Computed values

According to LAK with a full core hole on r2SCAN geometries, the mean spectrum of 32 random O atoms in low-density non-crystalline InGaZnO4 (mass density 5.53 g/cm³) (defect-free, 1 eV broadening, energy scale calibrated to ZnO's measured peak) (remark: such values missed their lab check; a learned potential made the glass) has a photon energy at which the O K-edge absorption cross section first reaches 0.25 Mb of 531.83 eV, an O K-edge XAS intensity-weighted average energy (IWAE, 528–548 eV) of 538.48 eV and an energy of the sole O K-edge XANES peak of 534.0 eV.
At the r2SCAN with half a core hole level, an O atom (neighbours Ga at 1.86 Å (which has 4 O), Zn at 2.09 Å (3 O), In at 2.12 Å (6 O), Zn at 2.13 Å (4 O); 3.5 Å from the defect) at an O vacancy (charge 0; the missing O was bonded to 3 In and 1 Zn; nearest metals In at 1.8 Å, Zn at 1.8 Å, In at 2.2 Å, In at 2.9 Å and Zn at 3.7 Å) in amorphous multicomponent oxide with In, Ga and Zn cations in a mole ratio of 1:1:2 (1 eV broadening, energy scale calibrated to ZnO's measured peak) (remark: such values missed their lab check; a learned potential made the glass) shows a photon energy at which the O K-edge absorption cross section first reaches 0.25 Mb of 532.63 eV, an O K-edge XAS intensity-weighted average energy (IWAE, 528–548 eV) of 538.67 eV, an energy of the 1st of 2 peaks in the oxygen K-edge X-ray absorption spectrum of 536.0 eV and an energy of the 2nd of 2 maxima in the oxygen K-edge X-ray absorption spectrum of 539.7 eV.
At the r2SCAN with half a core hole level, an O atom (neighbours Zn at 1.91 Å (which has 4 O), Zn at 1.93 Å (4 O), Zn at 2.00 Å (4 O), In at 2.11 Å (6 O)) in amorphous indium zinc oxide with an atomic In:Zn ratio of 1:3 (defect-free, quenched sample 3, 1 eV broadening, energy scale calibrated to ZnO's measured peak) (remark: such values missed their lab check; a learned potential made the glass) shows a photon energy at which the O K-edge absorption cross section first reaches 0.25 Mb of 532.13 eV, an O K-edge XAS intensity-weighted average energy (IWAE, 528–548 eV) of 538.77 eV, an energy of the 1st of 2 peaks in the oxygen K-edge X-ray absorption spectrum of 534.2 eV and an energy of the 2nd of 2 maxima in the oxygen K-edge X-ray absorption spectrum of 537.7 eV.
According to r2SCAN with a full core hole, an O atom (neighbours Ga at 2.02 Å (which has 4 O), Zn at 2.03 Å (4 O), In at 2.14 Å (5 O), In at 2.15 Å (5 O); 2.39 Å from the defect) at an O vacancy (charge 0; the missing O was bonded to 1 In, 1 Ga and 2 Zn; nearest metals Ga at 1.7 Å, In at 1.8 Å, Zn at 1.9 Å, Zn at 2.8 Å and Zn at 2.9 Å) in amorphous multicomponent oxide with In, Ga and Zn cations in a mole ratio of 5:1:6 (1 eV broadening, energy scale calibrated to ZnO's measured peak) (remark: such values missed their lab check; a learned potential made the glass) has a photon energy at which the O K-edge absorption cross section first reaches 0.25 Mb of 531.82 eV, an O K-edge XAS intensity-weighted average energy (IWAE, 528–548 eV) of 538.42 eV, an energy of the 1st of 3 peaks in the oxygen K-edge X-ray absorption spectrum of 533.6 eV, an energy of the 2nd of 3 maxima in the oxygen K-edge X-ray absorption spectrum of 538.1 eV and an energy of the 3rd of 3 peaks in the O K-edge XAS spectrum of 545.0 eV.
According to r2SCAN with half a core hole, an O atom (of a hydroxyl; neighbours In at 2.10 Å (which has 6 O), In at 2.20 Å (6 O), In at 2.27 Å (6 O); H at 1.037 Å; 1.04 Å from the defect) at interstitial H (charge +1; as a hydroxyl; nearest metals In at 2.5 Å, In at 2.6 Å, In at 2.8 Å, In at 2.9 Å and In at 2.9 Å) in amorphous multicomponent oxide with In, Ga and Zn cations in a mole ratio of 10:1:1 (1 eV broadening, energy scale calibrated to ZnO's measured peak) (remark: such values missed their lab check; a learned potential made the glass; the structure isn't a minimum in HSE06; includes a lasting rearrangement of the glass) has a photon energy at which the O K-edge absorption cross section first reaches 0.25 Mb of 532.93 eV, an O K-edge XAS intensity-weighted average energy (IWAE, 528–548 eV) of 540.35 eV, an energy of the 1st of 2 peaks in the oxygen K-edge X-ray absorption spectrum of 534.2 eV and an energy of the 2nd of 2 maxima in the oxygen K-edge X-ray absorption spectrum of 542.0 eV.
According to r2SCAN with half a core hole, an O atom (neighbours Ga at 1.84 Å (which has 4 O), In at 2.18 Å (6 O), In at 2.20 Å (6 O), Zn at 2.21 Å (4 O)) in amorphous multicomponent oxide with In, Ga and Zn cations in a mole ratio of 5:1:3 (defect-free, quenched sample 1, 1 eV broadening, energy scale calibrated to ZnO's measured peak) (remark: such values missed their lab check; a learned potential made the glass) has a photon energy at which the O K-edge absorption cross section first reaches 0.25 Mb of 532.35 eV, an O K-edge XAS intensity-weighted average energy (IWAE, 528–548 eV) of 538.60 eV, an energy of the 1st of 2 peaks in the oxygen K-edge X-ray absorption spectrum of 534.7 eV and an energy of the 2nd of 2 maxima in the oxygen K-edge X-ray absorption spectrum of 539.5 eV.
At the r2SCAN with a full core hole level, an O atom (neighbours Ga at 1.88 Å (which has 4 O), Ga at 1.89 Å (4 O), Ga at 1.95 Å (5 O); 1.97 Å from the defect) at an O vacancy (charge +2; the missing O was bonded to 2 Ga; nearest metals Ga at 2.4 Å, Ga at 2.7 Å, Ga at 3.0 Å, Ga at 3.3 Å and Ga at 3.5 Å) in glassy Ga2O3 (1 eV broadening, energy scale calibrated to ZnO's measured peak) (remark: such values missed their lab check; a learned potential made the glass) shows a photon energy at which the O K-edge absorption cross section first reaches 0.25 Mb of 532.91 eV, an O K-edge XAS intensity-weighted average energy (IWAE, 528–548 eV) of 539.01 eV, an energy of the 1st of 4 peaks in the oxygen K-edge X-ray absorption spectrum of 534.1 eV, an energy of the 2nd of 4 maxima in the oxygen K-edge X-ray absorption spectrum of 537.4 eV, an energy of the 3rd of 4 peaks in the O K-edge XAS spectrum of 539.6 eV and an O K-edge XANES peak energy (peak 4 of 4) of 543.4 eV.
According to r2SCAN with a full core hole, the mean spectrum of 8 random O atoms in amorphous multicomponent oxide with In, Ga and Zn cations in a mole ratio of 2:1:2 (defect-free, quenched sample 3, 1 eV broadening, energy scale calibrated to ZnO's measured peak) (remark: such values missed their lab check; a learned potential made the glass) has a photon energy at which the O K-edge absorption cross section first reaches 0.25 Mb of 531.94 eV, an O K-edge XAS intensity-weighted average energy (IWAE, 528–548 eV) of 538.55 eV and an energy of the sole O K-edge XANES peak of 534.9 eV.
According to r2SCAN with a full core hole, an O atom (neighbours Zn at 2.05 Å (which has 4 O), In at 2.13 Å (5 O), In at 2.13 Å (5 O), In at 2.14 Å (6 O); 2.67 Å from the defect) at an O vacancy (charge 0; the missing O was bonded to 3 In and 1 Zn; nearest metals Zn at 1.9 Å, In at 2.1 Å, In at 2.2 Å, In at 2.7 Å and Zn at 3.3 Å) in amorphous indium zinc oxide with an atomic In:Zn ratio of 1:1 (1 eV broadening, energy scale calibrated to ZnO's measured peak) (remark: such values missed their lab check; a learned potential made the glass; the structure isn't a minimum in HSE06; it may ionize in a larger cell) has a photon energy at which the O K-edge absorption cross section first reaches 0.25 Mb of 530.98 eV, an O K-edge XAS intensity-weighted average energy (IWAE, 528–548 eV) of 538.28 eV, an energy of the 1st of 2 peaks in the oxygen K-edge X-ray absorption spectrum of 536.4 eV and an energy of the 2nd of 2 maxima in the oxygen K-edge X-ray absorption spectrum of 544.5 eV.
At the r2SCAN with half a core hole level, an O atom (neighbours Ga at 1.89 Å (which has 4 O), Ga at 2.09 Å (5 O), In at 2.16 Å (6 O), In at 2.21 Å (5 O)) in amorphous indium gallium oxide with an atomic In:Ga ratio of 1:1 (defect-free, quenched sample 3, 1 eV broadening, energy scale calibrated to ZnO's measured peak) (remark: such values missed their lab check; a learned potential made the glass) shows a photon energy at which the O K-edge absorption cross section first reaches 0.25 Mb of 532.15 eV, an O K-edge XAS intensity-weighted average energy (IWAE, 528–548 eV) of 539.10 eV, an energy of the 1st of 4 peaks in the oxygen K-edge X-ray absorption spectrum of 534.2 eV, an energy of the 2nd of 4 maxima in the oxygen K-edge X-ray absorption spectrum of 537.3 eV, an energy of the 3rd of 4 peaks in the O K-edge XAS spectrum of 539.9 eV and an O K-edge XANES peak energy (peak 4 of 4) of 544.9 eV.
According to r2SCAN with a full core hole, an O atom (neighbours Ga at 1.84 Å (which has 4 O), Ga at 1.87 Å (4 O), In at 2.09 Å (5 O)) in amorphous multicomponent oxide with In, Ga and Zn cations in a mole ratio of 1:3:6 (defect-free, quenched sample 2, 1 eV broadening, energy scale calibrated to ZnO's measured peak) (remark: such values missed their lab check; a learned potential made the glass) has a photon energy at which the O K-edge absorption cross section first reaches 0.25 Mb of 532.77 eV, an O K-edge XAS intensity-weighted average energy (IWAE, 528–548 eV) of 538.60 eV, an energy of the 1st of 3 peaks in the oxygen K-edge X-ray absorption spectrum of 534.5 eV, an energy of the 2nd of 3 maxima in the oxygen K-edge X-ray absorption spectrum of 537.7 eV and an energy of the 3rd of 3 peaks in the O K-edge XAS spectrum of 546.3 eV.
According to r2SCAN with a full core hole, an O atom (neighbours In at 2.11 Å (which has 5 O), In at 2.22 Å (6 O), In at 2.23 Å (6 O), In at 2.26 Å (6 O)) in glassy In2O3 (defect-free, quenched sample 1, 1 eV broadening, energy scale calibrated to ZnO's measured peak) (remark: such values missed their lab check; a learned potential made the glass) has a photon energy at which the O K-edge absorption cross section first reaches 0.25 Mb of 531.41 eV, an O K-edge XAS intensity-weighted average energy (IWAE, 528–548 eV) of 538.33 eV, an energy of the 1st of 2 peaks in the oxygen K-edge X-ray absorption spectrum of 533.0 eV and an energy of the 2nd of 2 maxima in the oxygen K-edge X-ray absorption spectrum of 537.2 eV.
At the r2SCAN with a full core hole level, an O atom (neighbours Ga at 1.92 Å (which has 4 O), In at 2.07 Å (5 O), In at 2.24 Å (6 O)) in amorphous indium gallium oxide with an atomic In:Ga ratio of 3:1 (defect-free, quenched sample 3, 1 eV broadening, energy scale calibrated to ZnO's measured peak) (remark: such values missed their lab check; a learned potential made the glass) shows a photon energy at which the O K-edge absorption cross section first reaches 0.25 Mb of 531.61 eV, an O K-edge XAS intensity-weighted average energy (IWAE, 528–548 eV) of 537.95 eV, an energy of the 1st of 2 peaks in the oxygen K-edge X-ray absorption spectrum of 533.3 eV and an energy of the 2nd of 2 maxima in the oxygen K-edge X-ray absorption spectrum of 535.3 eV.
At the r2SCAN with half a core hole level, an O atom (neighbours Zn at 1.93 Å (which has 2 O), Zn at 2.05 Å (4 O), In at 2.14 Å (5 O), In at 2.15 Å (5 O); 3.14 Å from the defect) at an O vacancy (charge 0; the missing O was bonded to 1 In and 3 Zn; nearest metals Zn at 1.5 Å, Zn at 1.7 Å, Zn at 1.8 Å, In at 2.3 Å and Zn at 3.3 Å) in amorphous multicomponent oxide with In, Ga and Zn cations in a mole ratio of 1:1:4 (1 eV broadening, energy scale calibrated to ZnO's measured peak) (remark: such values missed their lab check; a learned potential made the glass) shows a photon energy at which the O K-edge absorption cross section first reaches 0.25 Mb of 531.42 eV, an O K-edge XAS intensity-weighted average energy (IWAE, 528–548 eV) of 538.86 eV, an energy of the 1st of 3 peaks in the oxygen K-edge X-ray absorption spectrum of 533.4 eV, an energy of the 2nd of 3 maxima in the oxygen K-edge X-ray absorption spectrum of 538.5 eV and an energy of the 3rd of 3 peaks in the O K-edge XAS spectrum of 545.4 eV.
According to r2SCAN with a full core hole, a hydroxyl's O at interstitial H (charge +1) in amorphous multicomponent oxide with In, Ga and Zn cations in a mole ratio of 4:2:3 (remark: such values missed their lab check; a learned potential made the glass; some sites aren't minima in HSE06; some sites include a lasting rearrangement of the glass) has an O K-edge onset (σ = 0.25 Mb, 1 eV broadening, calibrated to expt. ZnO peak, avg. of 16 sites) of 533.33 eV, a minimum O K-edge absorption onset over 16 sites (cross-section threshold 0.25 Mb, 1 eV broadening, calibrated to the measured ZnO peak) of 532.55 eV, an O K-edge onset (σ = 0.25 Mb, 1 eV broadening, calibrated to expt. ZnO peak, max. of 16 sites) of 533.95 eV, a SD (1σ) of the O K-edge XANES onset energy over 16 sites of 0.33 eV, a mean O K-edge onset energy of the 3 sites coordinated by 2 In and 1 Zn (at a cross section of 0.25 Mb, 1 eV broadening, aligned to the experimental ZnO peak) of 533.17 eV and a mean O K-edge onset energy of the 6 sites coordinated by 1 In and 2 Zn (at a cross section of 0.25 Mb, 1 eV broadening, aligned to the experimental ZnO peak) of 533.36 eV.
At the LAK with a full core hole on r2SCAN geometries level, an O atom (neighbours Zn at 1.91 Å (which has 4 O), Zn at 1.98 Å (3 O), In at 2.11 Å (6 O)) in amorphous multicomponent oxide with In, Ga and Zn cations in a mole ratio of 2:2:1 (defect-free, quenched sample 3, 1 eV broadening, energy scale calibrated to ZnO's measured peak) (remark: such values missed their lab check; a learned potential made the glass) shows a photon energy at which the O K-edge absorption cross section first reaches 0.25 Mb of 531.18 eV, an O K-edge XAS intensity-weighted average energy (IWAE, 528–548 eV) of 538.29 eV, an energy of the 1st of 3 peaks in the oxygen K-edge X-ray absorption spectrum of 533.4 eV, an energy of the 2nd of 3 maxima in the oxygen K-edge X-ray absorption spectrum of 536.7 eV and an energy of the 3rd of 3 peaks in the O K-edge XAS spectrum of 544.1 eV.
According to r2SCAN with half a core hole, an O atom (neighbours Ga at 1.80 Å (which has 4 O), Ga at 1.81 Å (4 O), In at 2.60 Å (6 O)) in amorphous In-Ga-Zn oxide (In:Ga:Zn = 2:1:1) (defect-free, quenched sample 2, 1 eV broadening, energy scale calibrated to ZnO's measured peak) (remark: such values missed their lab check; a learned potential made the glass) has a photon energy at which the O K-edge absorption cross section first reaches 0.25 Mb of 532.13 eV, an O K-edge XAS intensity-weighted average energy (IWAE, 528–548 eV) of 539.09 eV, an energy of the 1st of 3 peaks in the oxygen K-edge X-ray absorption spectrum of 535.2 eV, an energy of the 2nd of 3 maxima in the oxygen K-edge X-ray absorption spectrum of 538.3 eV and an energy of the 3rd of 3 peaks in the O K-edge XAS spectrum of 545.8 eV.
At the r2SCAN with a full core hole level, an O atom (neighbours Ga at 1.94 Å (which has 6 O), In at 2.16 Å (6 O), In at 2.26 Å (6 O), In at 2.55 Å (6 O)) in amorphous multicomponent oxide with In, Ga and Zn cations in a mole ratio of 4:1:1 (defect-free, quenched sample 4, 1 eV broadening, energy scale calibrated to ZnO's measured peak) (remark: such values missed their lab check; a learned potential made the glass) shows a photon energy at which the O K-edge absorption cross section first reaches 0.25 Mb of 531.37 eV, an O K-edge XAS intensity-weighted average energy (IWAE, 528–548 eV) of 538.25 eV, an energy of the 1st of 2 peaks in the oxygen K-edge X-ray absorption spectrum of 533.5 eV and an energy of the 2nd of 2 maxima in the oxygen K-edge X-ray absorption spectrum of 539.4 eV.
According to r2SCAN with a full core hole, an O atom (of a hydroxyl; neighbours Zn at 1.92 Å (which has 4 O), Zn at 1.99 Å (5 O); H at 0.964 Å; 0.96 Å from the defect) at interstitial H (charge +1; as a hydroxyl; nearest metals Zn at 2.4 Å, Zn at 2.5 Å, Zn at 2.7 Å, Ga at 3.1 Å and Ga at 3.1 Å) in amorphous In-Ga-Zn oxide (In:Ga:Zn = 1:2:1) (1 eV broadening, energy scale calibrated to ZnO's measured peak) (remark: such values missed their lab check; a learned potential made the glass) has a photon energy at which the O K-edge absorption cross section first reaches 0.25 Mb of 533.10 eV, an O K-edge XAS intensity-weighted average energy (IWAE, 528–548 eV) of 539.17 eV, an energy of the 1st of 2 peaks in the oxygen K-edge X-ray absorption spectrum of 535.7 eV and an energy of the 2nd of 2 maxima in the oxygen K-edge X-ray absorption spectrum of 539.2 eV.
At the r2SCAN with half a core hole level, an O atom (neighbours Ga at 1.95 Å (which has 5 O), Zn at 1.96 Å (4 O), Zn at 2.00 Å (4 O), In at 2.20 Å (5 O)) in amorphous multicomponent oxide with In, Ga and Zn cations in a mole ratio of 1:3:2 (defect-free, quenched sample 3, 1 eV broadening, energy scale calibrated to ZnO's measured peak) (remark: such values missed their lab check; a learned potential made the glass) shows a photon energy at which the O K-edge absorption cross section first reaches 0.25 Mb of 532.35 eV, an O K-edge XAS intensity-weighted average energy (IWAE, 528–548 eV) of 539.11 eV, an energy of the 1st of 3 peaks in the oxygen K-edge X-ray absorption spectrum of 534.6 eV, an energy of the 2nd of 3 maxima in the oxygen K-edge X-ray absorption spectrum of 537.7 eV and an energy of the 3rd of 3 peaks in the O K-edge XAS spectrum of 540.6 eV.